rev-vdW-DF2 predicts that the band of the bend of OH bonded to Si (mixed with the motion of the slab's own bonds; Si-O stretch of OH bonded to Si; one mode per cell) on amorphous SiO2 slab terminated with 2.1 O-Si(CH3)3 and 2.1 OH per nm² of surface (cell covering 1.5 square nanometres) (remark: not checked against measurements; one small patch, and a learned potential made the glass) has an integrated IR absorption intensity per cell, polarised along the surface normal of 0.0 km/mol.